reaction Sc(Me-amd)Cp2* → Sc(CH3NC(CH3)NCH2)Cp2* + H* on Al/Sc-terminated Al3Sc(111) precovered with 2.0 (Cp) per nm², 2.03 nm² cell, Me-amd: N,N'-dimethylacetamidinate by harmonic transition-state theory on r2SCAN+rVV10//rev-vdW-DF2 (remark: the same calculation in rev-vdW-DF2 missed its lab check on clean surfaces' barriers; any barrier to entering the layer is left out; may be too fast, as any rise to the separated fragments isn't counted) => log10 of the reactive sticking probability at 300 °C, assuming no blocking by the layer -7.5
BP (space group F-43m), O on P's site at the coherent twin boundary on (111), a rotation twin, charge +1 by PBEsol on r2SCAN geometries (remark: not checked against measurements) => dopant segregation energy at the site closest to the fault plane, taken from the side of the polar fault with the lower dopant energy, negative values meaning segregation is favored 0.070 eV, minimum segregation energy over sites near the planar fault, for the side of the polar fault on which the defect has the lower energy, negative if bound to the fault 0.007 eV
amorphous gallium zinc oxide with an atomic Ga:Zn ratio of 1:5, Ga atom (bonded to 4 O; 2.80 Å from the defect) at interstitial H (charge +1; as a hydroxyl; nearest metals Zn at 2.4 Å, Zn at 2.5 Å, Zn at 2.6 Å, Zn at 2.6 Å and Ga at 2.8 Å) by LAK on r2SCAN geometries (remark: such values missed their lab check; a learned potential made the glass) => NQCC C_Q for Ga-71 -14.5 MHz
HfO₂ in the orthorhombic Pbcn structure, +3% biaxial strain relative to the polar phase's (101) plane, lowest-energy orientation for this phase by r2SCAN+rVV10 => V per cation 36.14 Å^3, average biaxial film stress σf (compressive negative) -1.9 GPa
aqueous-phase intermediate of Si-Ge bond breaking in cluster Si(GeH₃)₂(OH)-GeH₃ (SiGe model) by H2O, NH₃-assisted, 3 further explicit waters, etchant at 1 mol/L, direct path with no adduct; at this point: with the bond broken and a new group on the center by ωB97M-V/SMD//B3LYP-D4 => IAO partial charge of the central Si 1.10 e, q_IAO(leaving Ge) -0.37 e
beta-Si3N4 (space group P63/m), Se on N's site, charge -2, spin 1/2, on the N site with 3 Si at a mean 1.74 Å, about C1 symmetry, nucleus: Si with 4 N at 1.70 to 1.75 Å, 5.51 Å from the atom with the most spin by HSE06 (remark: this charge is never the stable one; the isotropic part lacks core polarization) => ²⁹Si HFC Axx (principal value of smallest magnitude) -14.4 MHz, intermediate-magnitude principal value of the ²⁹Si hyperfine tensor -14.5 MHz, ²⁹Si HF tensor principal value Aii (largest in magnitude) -17.3 MHz
Si(001) 2x1 (rest of the surface covered with Cl), reaction F* + H* → HF(g) (recombinative desorption) at the two atoms of one dimer (Ge-F and Ge-H), cell area 2.36 nm² by HSE06-D3(BJ)//r2SCAN+rVV10 (remark: not checked against measurements) => reaction energy to the separated products 1.62 eV, reaction energy with the products still adsorbed 1.32 eV, energy of desorption of the volatile reaction product 0.30 eV
wurtzite Al₀.₆₇Sc₀.₃₃N(0001) film sandwiched between two Mo(110) electrodes under short-circuit boundary conditions, 8 cation planes thick, ordered alloy with zigzag chains of the rarer cation, bcc Mo strained to fit the film, abrupt single-domain model, with Sc in place of all the outermost cations at its top interface, polarized away from the top interface, planes counted from the interface that the polarization points away from by r2SCAN+rVV10 (remark: not checked against measurements) => polar cation–anion offset (out of plane, cation plane no. 7) 0.56 Å, polar cation–anion offset (out of plane, cation plane no. 8) 0.59 Å
Zn on Hf's site near the interface of amorphous HfO2 on amorphous In3GaZn2O8, 5.4 Å into the amorphous HfO2 from interface 1, at a site bonded to 6 O by HSE06 (remark: one site in one model; shallow levels aren't counted) => most stable defect charge state with the Fermi energy at the amorphous In₃GaZn₂O₈ valence-band edge 0.00 e, most stable charge state when EF lies at the CBM of a-In₃GaZn₂O₈ -2 e
cubic AlAs (space group F4̄3m), Mn substituting for Al at the As core of a 90° Shockley partial, Burgers vector 1/6⟨112⟩, line along ⟨110⟩, glide plane (111), core structure: glide set, with the double-period reconstruction, one defect per 16.1 Å of line by r2SCAN => nearest-neighbor distance of Mn in bulk, q = -1 2.51 Å, net charge on the manganese atom from Löwdin population analysis, for the bulk defect with total charge -1 1.09 e, Hirshfeld magnetic moment of Mn in the bulk in charge state -1 4.40 μB
breakdown of SiHN(CH₃)₂ already adsorbed on Si/Ti-terminated Ti₅Si₃(0001) into N(CH₃)₂* and SiH* by RPBE//rev-vdW-DF2 (remark: the program warned about an electronic state) => energy barrier for the surface reaction from the adsorbed initial state 0.98 eV
AlN, (V(N) + Si(Al)) complex, charge +1, spin 1/2, about Cs symmetry, nucleus: N with 1 Si at 1.80 Å and 3 Al at 1.91 to 1.94 Å, 1.8 Å from the atom with the most spin by DD-PBE0 on HSE06 geometries => a_iso(¹⁴N) 18.7 MHz, axial part b of the ¹⁴N hyperfine interaction (A∥ = a_iso + 2b) 2.43 MHz, e²Qq/h (¹⁴N) 0.97 MHz, net unpaired spin inside the atomic Voronoi polyhedron 0.051 electrons